Calculated properties

- amorphous In-Ga-Zn oxide (In:Ga:Zn = 1:1:2), O atom (bonded to 1 Ga and 2 Zn; 3.14 Å from the defect) at an O vacancy holding one H (charge +1; as H on metal; the missing O was bonded to 2 Ga and 1 Zn; nearest metals Ga at 1.8 Å, Ga at 2.1 Å, Ga at 3.2 Å, Zn at 3.4 Å and Zn at 3.4 Å): HSE06 on r²SCAN geometries (remark: such values missed their lab check; a learned potential made the glass; includes a lasting rearrangement of the glass) quadrupole coupling C_Q of ¹⁷O 6.09 MHz
- Pb adatom on free-standing graphene with a hexavacancy (one six-membered ring missing) whose 6 rim atoms are replaced by N: r²SCAN+rVV10 (remark: this method missed its lab check) binding energy (at its deepest site, against the free atom, positive if bound) 4.74 eV, energy relative to bulk Pb (at its deepest site) -1.64 eV, energy relative to an adatom on the pristine sheet (at its deepest site) -4.27 eV
- aqueous cleavage of the Si-Si bond of Si(OSiH3)(SiH3)2-SiH3 (a cluster model of silicon under its native oxide) by HF, with 3 extra explicit water molecules and 1 M etchant, via an associative route: ωB97M-V/C-PCM//B3LYP-D4 (remark: this method missed its lab check) Gibbs energy of the reactant complex relative to the separated reactants (25 °C) 36.8 kJ/mol, Gibbs energy of the first transition state relative to the separated reactants (Si-F forms and 2 H transfers, 25 °C) 80.6 kJ/mol, Gibbs energy of the intermediate relative to the separated reactants (adduct, 25 °C) 72.1 kJ/mol, Gibbs energy of the second transition state relative to the separated reactants (Si-Si breaks and 2 H transfers, 25 °C) 109.3 kJ/mol, Gibbs energy of the product complex relative to the separated reactants (25 °C) -73.9 kJ/mol
- EtCOOH adsorbed on Ir(111), with a quarter layer of O in fcc hollows (2×2), adsorbed without dissociation, 0.98/nm²: r²SCAN+rVV10 (remark: at best metastable, as a reacted form is lower in r2SCAN+rVV10) net Bader charge on the adsorbate 0.10 e, work function change on adsorption -1.03 eV